Calculated properties

| Formula | Space group | Theory | Result |
|---|---|---|---|
| ScZrC | No. 74 | r2SCAN | V/N 17 Å³ per atom |
| MgCr2Pd5Pt4(001) surface | No. 123 | r2SCAN | r2SCAN energy change on adsorption of CO2 without dissociation -0.81 eV |